Within DD-PBE0, N occupying the oxygen site in a-InGaZnO4 cooled from the melt at 3 K/ps (at an O site originally bonded to Zn at 1.99 Å, In at 2.03 Å, In at 2.05 Å) (remark: a learned potential made the glass; not checked against measurements, and a related check on crystals missed; a single hole may be bound too weakly; one site in one model) is found to have a donor ionization energy (+/0) of 1.55 eV, an E_CBM - E(0/-) of 1.20 eV, an E(+/0) - E_VBM of 2.12 eV and an acceptor ionization energy (0/-) of 2.48 eV.